Simulation summary

formula	symmetry	theory	E$_{mix}$ (ref. BaVNiSb$_{2}$ and CaVNiSb$_{2}$, both I$\bar{4}$m2) [meV/atom]	Poisson's ratio (Voigt–Reuss–Hill average)	isotropic aggregate V$_{P}$ [km s⁻¹]	polycrystalline shear wave velocity [km s⁻¹]	θ$_{D}$ from the mean sound velocity [K]
BaCaV2Ni2Sb4	C222	DFT (PBEsol)	15.71	0.346	3.610	1.750	207.0